| Compound | Symmetry | Case | Theory | Remark | Surface energy [J/m2] |
|---|---|---|---|---|---|
| monoclinic PaTa2B3O12(010) surface | C2/c, #15 | - | r²SCAN | - | 0.6 |
| L12 PtCu3(100) surface | - | - | r²SCAN | - | 1.9 |
| rhombohedral KGaAl2SnP4(11-20) surface | R3m, #160 | - | r²SCAN+rVV10 | - | 1.0 |
| orthorhombic GdTaO3(010) surface | Amm2, #38 | - | r²SCAN | may be polar | 1.8 |
| cubic LiCu2Sn(111) surface | Fm-3m, #225 | - | r²SCAN | - | 0.8 |
| spinel magnesium scandium sulfide(311) surface | - | - | r²SCAN | - | 0.8 |
| rhombohedral NaY2Hf4C2N5(0001) surface | R-3m, #166 | - | r²SCAN | may be polar | 1.8 |
| cubic Lu2Mn2O7(110) surface | Fd-3m, #227 | - | r²SCAN+U | may be polar | 1.7 |
| rhombohedral ZrTiN2(10-14) surface | R-3m, #166 | - | PBEsol | - | 1.5 |
| vaterite lutetium borate(30-1) surface | C2/c, #15 | - | r²SCAN | - | 1.0 |
| Cu3VO4 | I-42m | (110) surface | r²SCAN+U | perhaps lowered by a distortion | 0.6 |
| rhombohedral BaNi3P7(02-21) surface | R3m, #160 | - | r²SCAN | - | 0.3 |
| cubic Li3Pt4Al(100) surface | Im-3m, #229 | - | r²SCAN | - | 1.8 |
| MgAl4Ti5N10 | P3m1 | (01-13) surface | r²SCAN | - | 2.1 |
| AcPtSb | P63/mmc | (0001) surface | r²SCAN | - | 1.1 |
| cubic Er3MgHg4(321) surface | Im-3m, #229 | - | LDA | - | 1.2 |
| orthorhombic RbKPdP2(110) surface | Cmcm, #63 | - | r²SCAN+rVV10 | - | 0.4 |
| monoclinic Ti6Sn7O26(100) surface | C2/c, #15 | - | r²SCAN | - | 1.1 |
| tetragonal BaAl2Ge2(103) surface | I4/mmm, #139 | - | r²SCAN | - | 0.6 |
| hexagonal Sc2Os3Si(0001) surface | P6_3/mmc, #194 | - | r²SCAN | - | 1.9 |
| monoclinic Na2InAlSn4(120) surface | P2_1, #4 | - | r²SCAN+rVV10 | may be polar | 0.7 |
| tetragonal Sc2GaGeO2(001) surface | P4/mmm, #123 | - | PBEsol | - | 1.2 |
| AlHf6N4 | R-3m | (01-15) surface | PBEsol | - | 2.1 |
| tetragonal InAlP2(112) surface | P-4m2, #115 | - | r²SCAN+rVV10 | - | 1.0 |
| cubic strontium manganite(100) surface | Pm-3m, #221 | - | r²SCAN+U | may be polar | 1.3 |
| tetragonal ZnFeS2(100) surface | P-4m2, #115 | - | r²SCAN | - | 0.5 |
| cubic Rb2PbUO6(111) surface | Fm-3m, #225 | - | r²SCAN | - | 0.9 |
| Cu3Au-type PdCu3(221) surface | - | - | r²SCAN | - | 1.7 |
| tetragonal CaAu2Si2(112) surface | I4/mmm, #139 | - | PBEsol | - | 1.0 |
| monoclinic Li2TiSe3(131) surface | C2/m, #12 | - | r²SCAN+rVV10 | - | 0.5 |
| cubic ZnIn6As4Se4(210) surface | F-43m, #216 | - | r²SCAN+rVV10 | may be polar | 0.8 |
| tetragonal lead nickel vanadate(101) surface | I4_1cd, #110 | - | r²SCAN+U | may be polar | 0.9 |